We ran GGA-PBEsol on the Σ41 (540)[001] symmetric tilt grain boundary in diamond-cubic Si (remark: not checked against measurements; may depend on the cell's size) and found that its separation work is 2.60 J/m². When CdPd3O4 in Pm-3n (r2SCAN structure) is calculated with r²SCAN + SOC + Boltzmann transport with a constant mean free path (remark: the same calculation in r2SCAN missed its lab check; it has a gap, or nearly one, in some functional, so may be no metal; the mean Hall coefficient's sign depends on the scattering that is assumed), the ordinary Hall coefficient for ωcτ ≪ 1 at 295 K (RH < 0 for electrons) is -17.6 ×10⁻¹⁰ m³/C. We ran PBEsol on r²SCAN geometries on Si on Au's site at the top of the slip by 1/6[11-2] on (111) in Au in Fm-3m (remark: not checked against measurements) and found that its E_seg at the site nearest the fault plane, negative for binding is -0.089 eV. We ran r²SCAN on F_i in a-In-Ga-Zn-O (In:Ga:Zn = 2:2:1) (fluoride when the charge is -1, F bridging Ga, Ga and In at 2.15, 2.25 and 2.27 Å respectively, Fermi level at the CB minimum, μ_F taken from ½F2) (remark: a learned potential made the glass; not checked against measurements; one site in one model) and found that its formation energy in charge state -1 is -2.86 eV. When the reaction 31 Mo(s) + Mo(PhEt)2(g) → 16 Mo2C(s) + 10 H2(g) (PhEt: ethylbenzene) is calculated with RPBE//rev-vdW-DF2 (remark: this method missed its lab check, putting depositions too far uphill), the reaction energy (electronic) is -4.61 eV, the reaction free energy at 200 °C with each gas at 1 bar is -12.21 eV, the reaction free energy at 300 °C with each gas at 1 bar is -13.25 eV and the reaction free energy at 400 °C with each gas at 1 bar is -14.34 eV. We ran RPBE//rev-vdW-DF2 on the reaction SiHCl2* → SiCl2* + H* on Si/Ti-terminated C54-TiSi2(131) (axes a < b < c) (remark: not checked against measurements) and found that its energy of reaction with all species adsorbed separately is -0.33 eV. When the surface reaction SiHCl3* → SiHCl2* + Cl* on the Si-terminated MnP-type RhSi(011) surface (axes b < a < c) is calculated with harmonic transition-state theory on RPBE//rev-vdW-DF2 (remark: the path may rise further; only an estimate, as no saddle converged; the reactant is unbound in this method, so this means little), the log₁₀ of the forward rate constant kf (s⁻¹) at 200 °C is 9.4, the log₁₀ of the forward rate constant kf (s⁻¹) at 300 °C is 9.9 and the log₁₀ of the forward rate constant kf (s⁻¹) at 400 °C is 10.3. When substitutional Br on the N site (Br_N) in freestanding monolayer h-BN is calculated with HSE (remark: the conduction band edge is a weakly bound state; such values missed their lab check), the (2+/1+) charge transition level below the CBM is 6.01 eV, the (1+/0) charge transition level below the CBM is 5.52 eV and the (0/1−) charge transition level below the CBM is 0.33 eV. We ran HSE on a silicon interstitial defect in zinc-blende boron phosphide and found that its nearest-neighbour Si–B distance, charge state +1 is 1.87 Å and its nearest-neighbour Si–B distance, charge state 0 is 1.87 Å. We ran ωB97M-V/C-PCM//B3LYP-D4 on H3O⁺-mediated Si–N hydrolysis in the SiN_x cluster model Si(NH2)3-NHSiH3 in aqueous acid (3 additional explicit water molecules, 1 M etchant, associative pathway, not the lowest path found) (remark: this method missed its lab check; ωB97M-V's Si-N barriers are far below those from measured etch rates) and found that its Δ‡G at 25 °C (greatest increase from the reactants or any preceding local minimum) is 78.0 kJ mol⁻¹. We ran r²SCAN on an O atom (bonded to 1 In, 1 Ga and 1 Zn; 2.17 Å from the defect) at interstitial H (charge +1; as a hydroxyl; nearest metals In at 2.6 Å, Zn at 2.7 Å, In at 2.7 Å, Ga at 2.7 Å and In at 2.8 Å) in amorphous In-Ga-Zn oxide (In:Ga:Zn = 3:1:1) (remark: not checked against measurements; a learned potential made the glass; without the cell's charged background, about 0.2 eV higher per unit of positive charge; with the core hole its sign may differ) and found that its initial-state ΔBE(O 1s) vs. the O mean in the defect-free film is -0.11 eV and its O 1s BE shift (initial state only, same atom, defective minus pristine) is 0.20 eV. When an unsupported (0001) slab of corundum-type α-Ga2O3 (space group R-3c) containing 6 cation layers (top and bottom surfaces each with 1 HF added per 22 Å², Miller indices of the 5.0 × 5.0 × 13.4 Å cell) is calculated with r²SCAN+rVV10 (remark: not checked against measurements), the Δd_1,2/d_bulk (cation layers counted from the surface, average of both surfaces) is -7.9 %, the Δd_2,3/d_bulk (cation layers counted from the surface, average of both surfaces) is 2.2 % and the Δd_3,4/d_bulk (cation layers counted from the surface, average of both surfaces) is -0.2 %. When the wet-etch step in which the Si-O bond of the SiGe oxide model SiF3-OGe(OH)3 is acid-hydrolyzed with aqueous H3O⁺ (explicit solvation by 3 further H2O, 1 mol dm⁻³ etchant, by an associative mechanism) is calculated with ωB97M-V/SMD//B3LYP-D4 (remark: this method missed its lab check; probably too high, as the hydronium must stay beside the bond), the electronic energy change on forming the reactant complex from the isolated reactants is -39.0 kJ mol⁻¹, the ΔE‡_el (separated reactants → TS1, Si-O bond formation) is -33.6 kJ mol⁻¹, the electronic energy of the first intermediate (adduct) relative to the separated reactants is -42.6 kJ mol⁻¹, the electronic energy change from the isolated reactants to transition state 2 (hydrogen transfer) is -18.7 kJ mol⁻¹, the electronic energy of the second intermediate (adduct) relative to the isolated reactants is -35.8 kJ mol⁻¹ and the electronic energy of TS3 (H transfer) relative to the separated reactants is -27.7 kJ mol⁻¹. We ran LDA on wurtzite Ga0.75Sc0.25N with compensating vacancies on 2.08% of the cation sites and compensating vacancies on 2.08% of the N sites (stress-free, one quasi-random Ga35Sc12N47 cell) (remark: the same calculation in r2SCAN+rVV10 missed its lab check) and found that its ion-clamped dielectric constant perpendicular to c is 6.11 and its out-of-plane optical dielectric constant (parallel to c) is 6.27. When the complex formed by a lithium dopant on a gallium site and a silicon dopant on a gallium site in gallium nitride (charge -1, Cs symmetry, local vibrational mode: the 5th highest of 5 found about its light atoms, in a phonon gap) is calculated with r²SCAN (remark: its lab check passed, but had no case like this; further local modes may be missing), the ²⁸Si→³⁰Si isotope shift of the harmonic frequency for the defect's Si atom is -5.6 cm⁻¹. We ran dielectric-dependent range-separated hybrid r²SCAN on As_Se in free-standing monolayer 2H-MoSe2 and found that its lowest-energy charge state for a mid-gap Fermi level is -1 e, its upper limit of the stable charge-state range is 1 e and its q_min (stable charge states) is -1 e. When the reaction Ti-O + H2O → Ti-OH + H-O of one molecule with one Ti-O bond in amorphous SrTiO3 (at one 1.87 Å bond picked as typical, with the attacked Ti bonded to 4 O, and the leaving O to 2 Ti and 2 Sr at angles of 89°, 91° and 136° to the bond) is calculated with r²SCAN+rVV10 (remark: this method missed its lab check on reaction energies; a learned potential made the glass; other bonds change too; the search is unsure in glasses with a metal), the G(products) − G(reactants) at 25 °C with each gas at 1 bar is 0.19 eV, the G(products) − G(reactants) at 400 °C with each gas at 1 bar is 0.82 eV and the G(products) − G(reactants) at 900 °C with each gas at 1 bar is 1.62 eV. We ran r²SCAN on the complex formed by a boron dopant on a gallium site and a hydrogen interstitial defect in gallium arsenide (charge 0, C3v symmetry, local vibrational mode: the 4th highest of 4) and found that its deuterium isotopic shift Δν in the harmonic approximation (D substituted for the defect H) is -16.7 cm⁻¹, its H/D wavenumber ratio in the harmonic approximation on deuteration of the defect is 1.035 and its Δω_harm (¹¹B→¹⁰B at defect B) is 20.7 cm⁻¹. We ran r²SCAN on wurtzite-type AlN with lutetium substituted on 16.7% of the cation sites (0% biaxially strained (0001) film, disorder represented by a single Al40Lu8N48 SQS, concerted polarization flip through the flat-layered hexagonal structure) (remark: the same calculation in r2SCAN+rVV10 missed its lab check; real films switch at far lower fields) and found that its forward-switching intrinsic Ec, from the steepest gradient of the energy–polarization path is 32.5 MV/cm and its Ec (intrinsic, max. path slope, backward) is 32.5 MV/cm. We ran r²SCAN on O_{i} diffusion in Ti2AlC in P6_3/mmc (highest-energy transition state of (001) in-plane migration, O with 1 Al and 2 Ti neighbors) and found that its net Bader charge of oxygen is -1.58 e and its O Bader volume is 12.0 Å³. We ran ωB97M-V/SMD//B3LYP-D4 on CH3C(O)OOH + GeH(OH)3 → CH3COOH + Ge(OH)4 (in water) (pure water as a continuum only, non-dissociated solutes at 1 mol/L) (remark: checked against only a few measurements) and found that its free-energy change ΔG from reactants to products at 25 °C is -375.7 kJ mol⁻¹ and its electronic energy difference ΔEel (products minus reactants) is -384.3 kJ mol⁻¹. We ran transition-state theory with Eckart tunneling on r²SCAN-D4//ωB97X-D3(BJ) on the gas-phase reaction HfI4 + cyclo[NHSiH2NHSiH2] → Hf(NHSiH2NHSiH2I)I3 (second reactant: a molecular model of a silazane ring of two Si; surface modeled: silicon nitride) (remark: not checked against measurements; a structure keeps a stray imaginary mode; overstated, as the saddle lies below the reactants) and found that its log10 of the high-pressure-limit rate constant (cm³ molecule⁻¹ s⁻¹) at 100 °C is -14.5, its log10 of the high-pressure-limit rate constant (cm³ molecule⁻¹ s⁻¹) at 200 °C is -14.6, its log10 of the high-pressure-limit rate constant (cm³ molecule⁻¹ s⁻¹) at 300 °C is -14.7 and its log10 of the high-pressure-limit rate constant (cm³ molecule⁻¹ s⁻¹) at 400 °C is -14.7. We ran LAK on r²SCAN geometries on a Zn atom (bonded to 4 O at 1.86 to 2.04 Å) in amorphous mixed oxide of indium, gallium and zinc in the atomic proportions 1:2:1 (defect-free, melt-quenched sample 4) (remark: such values missed their lab check; a learned potential made the glass; the sign means little, as η is near 1) and found that its electric quadrupole interaction constant C_Q(⁶⁷Zn) is 26.0 MHz. We ran r²SCAN+rVV10 on an M-phase (P21/c) ZrO2 (001) film with 6 layers of metal ions and vacuum on both sides (HF adsorbed on both faces, 2 per 27 Å² on each) (remark: not checked against measurements) and found that its ⟨M–OH⟩ bond length for surface OH shared by 2 metal centers is 2.14 Å and its average Bader charge on surface OH groups coordinated to 2 metal atoms is -0.66 e.